Calculated properties

formula & system & theory & remark & reaction energy (from the separated reactants to the separated products) [eV] \\
\hline
amorphous HfO2 surface with an OH density of 6.7 nm⁻² & reaction [C4H9S]* + HfCp(OMe)3 → OMe* + [C4H9S]Hf(C5H5)(OMe)2 (HfCp(OMe)3 = (cyclopentadienyl)trimethoxohafnium) at a full inhibitor layer of butanethiol (bound by BuSH + OH* → C4H9S* + H2O; 3.3 per nm²), A = 1.19 nm² per cell & ωB97M-V//r2SCAN+rVV10 & not checked against measurements; one patch of a glass that a learned potential made & 0.07 \\